DFT results

1. amorphous In-Zn oxide (In:Zn = 1:2), mean spectrum of 56 random O atoms, defect-free, 1 eV broadening, energy scale calibrated to ZnO's measured peak: LAK with a full core hole on r²SCAN geometries (remark: not checked against measurements; a learned potential made the glass) O K-edge XAS cross section at the maximum of the sole peak 0.91 Mb
2. wurtzite GaN (P63mc), Fe on Ga's site next to interstitial F, charge -1, spin 5/2, about Cs symmetry, nucleus: Ga with 4 N at 1.90 to 1.96 Å, 3.2 Å from the atom with the most spin, mean of 2 alike: PBEsol on HSE06 geometries CQ(⁶⁹Ga) -9.07 MHz, N↑ − N↓ in the atom's Voronoi cell 0.012 electrons
3. VC (vanadium carbide) (Fm-3m), stretched along [100], otherwise unconstrained: DFT (r2SCAN) (remark: past the first instability in r2SCAN) σ_true at 5% tensile strain 23.1 GPa, σ_true at 7.5% tensile strain 30.2 GPa, σ_true at 10% tensile strain 35.0 GPa, σ_true at 12.5% tensile strain 37.9 GPa, σ_true at 15% tensile strain 39.3 GPa, σ_true at 17.5% tensile strain 39.6 GPa
4. an O vacancy with added H and F near the interface of SiO2 on Si0.75Ge0.25(001) strained to Si, 0.3 Å into the Si0.75Ge0.25 from interface 1: hybrid DFT (HSE06) (remark: one site in one model; this method missed its lab check) a_iso (73Ge, atom with the most spin, q = +1) -25.9 MHz